Calculated properties

- HoPdSb in F-43m: HSE (remark: 4f levels left out) theoretical min. direct gap 1.31 eV, theoretical electronic band gap Eg with SOC included 0.37 eV, theoretical minimum vertical band gap in the presence of SOC 1.21 eV
- Rb3PrTb2Te6 in C2/m: r²SCAN+rVV10 shifted to the HSE06 gap refractive index n for 589 nm light polarised normal to (001) 2.58, index of refraction for b-polarized light (589 nm) 2.88, refractive index na at 589 nm 2.88
- PdCu4Ga in P-3m1: r²SCAN Pd-4d N(EF) per eV per Pd atom 0.26, Cu-3d N(EF) per eV per Cu atom 0.12, Ga-4s N(EF) per eV per Ga atom 0.084, Ga-4p N(EF) per eV per Ga atom 0.50
- KAlCr2O8 in P-3m1: HSE theoretical min. direct gap 3.64 eV, theoretical electronic band gap Eg with SOC included 3.64 eV
- Fr2NaGdF6 in Fm-3m: r²SCAN mean atomic volume 19.4 Å3/atom
- VBO4 in P-1: r²SCAN + SOC SOC-induced valence-band spin splitting 0.00 meV, spin-splitting parameter α of the valence band 0.00 eV Å, magnitude of the conduction-band spin splitting 0.00 meV, spin-splitting coefficient αCB 0.00 eV Å
- Na3La2PaSe6 in C2/m: r²SCAN+rVV10 electron occupation of the 5d subshell per lanthanum atom 1.8, electron occupation of the 4f subshell per lanthanum atom 0.2, occupied La 4f band center relative to the Fermi level -3.28 eV, electron occupation of the 6d subshell per protactinium atom 2.3, electron occupation of the 5f subshell per protactinium atom 1.9, occupied Pa 5f band center relative to the Fermi level -1.16 eV
- Li4Co2OF7 in Pc: r²SCAN+U depth of the other spin channel's band edge below the valence band maximum 0.41 eV, energy of the other spin channel's band edge above the conduction band minimum 2.16 eV
- CeY2UO8 in Pmmm: r²SCAN hole effective mass along the a axis 0.74 m_0, effective mass of holes in the c direction 0.81 m_0, b-axis hole mass mh,b 3.2 m_0
- Y3RhSe2 in Immm: r²SCAN shortest Y–Rh bond length 2.73 angstrom, shortest Y–Se bond length 2.93 angstrom
- TiNiGa in P-62m: r²SCAN maximum spin moment within an atomic sphere 0.25 Bohr magnetons
- C12H20CoN6O8S2 in C2/m: r²SCAN+rVV10 electron occupation of the 3d subshell per cobalt atom 7.2, occupied Co 3d band center relative to the valence band maximum -1.97 eV, electron occupation of the 2p subshell per carbon atom 2.5, occupied C 2p band center relative to the valence band maximum -6.20 eV, electron occupation of the 2p subshell per oxygen atom 4.8, occupied O 2p band center relative to the valence band maximum -5.05 eV
- Ba3Rh2In4 in C2/m: r²SCAN mean atomic volume 29.8 Å3/atom
- Y3CuAl3Si2 in P-62m: r²SCAN (remark: metallic, and in good metals electrons carry most of the heat) electronic thermal conductivity κe at 300 K estimated using the Wiedemann-Franz law 20 W m⁻¹ K⁻¹, bulk/shear modulus ratio 1.50, longitudinal speed of sound 6.23 km s⁻¹, transverse acoustic velocity 3.70 km s⁻¹, average elastic wave velocity vm 4.10 km s⁻¹, Debye temperature TD 456 K, theoretical minimum κL 1.1 W m⁻¹ K⁻¹
- ZrFeIrAl in F-43m, 57Fe Mössbauer parameters: r²SCAN isomer shift (IS) at the Fe site relative to α-Fe 0.34 mm/s, Mössbauer quadrupole splitting of iron 0.00 mm/s
- alpha-MoCl3 in C2/m: HSE theoretical electronic band gap 3.57 eV